Calculated properties

## ordered Cd0.2Hg0.2Zn0.6Te (space group Cm), Cm order with 67% unlike pairs
PET-OMAD-S (machine-learned potential) results
E_rel (reference: Cm ordering, 33% unlike pairs): -0.089 meV/atom

## ordered Sn0.125Si0.375Ge0.5 (space group Cm), Cm order with 38% unlike pairs
PBE results
E_rel (reference: Cm ordering, 33% unlike pairs): -1.288 meV/atom

## ordered SnS1.25Se0.75 (space group Cm), Cm order with 50% unlike pairs
r2SCAN results
remark: doubtful: it includes the strain energy of another functional's geometry
E_rel (reference: Cm ordering, 33% unlike pairs): -4.062 meV/atom